Calculated properties

DFT (r2SCAN) run on elemental silicon (Fd-3m, #227), ordered alloy with B substituting for 1 of 8 Si atoms, cell formula Si7B, SG P-43m, charge 0 (remark: good to about 1 Å³) finished: misfit volume per B solute atom with respect to the pure host = -17.1 Å3